interstitial Ti near the interface of SiO2 on Si(001) (model 2) (1.0 Å into the Si from interface 1, bonded to 3 O + 1 Si at charge +2, bonded to 3 O + 1 Si at charge -1) was studied in HSE06 (remark: one site in one model), where its transition level above valence band of Si (+1/-1) equals 0.84 eV, its transition level below conduction band of Si (+1/-1) equals 0.29 eV, its transition level above valence band of amorphous SiO2 (+1/-1) equals 4.60 eV and its transition level below conduction band of amorphous SiO2 (+1/-1) equals 2.87 eV.

Within TASK, a Si vacancy near the interface of HfO2/SiO2 on Si(110) (6.5 Å into the Si from interface 1, the upper (110) face of Si against SiO2, at a site bonded to 4 Si) (remark: one site in one model; one charge is only metastable; a nearby site is lower; a lower state of another sort isn't counted; the same calculation in HSE06 missed its lab check) is found to have a transition level above valence band of Si (+2/+1) of -0.48 eV.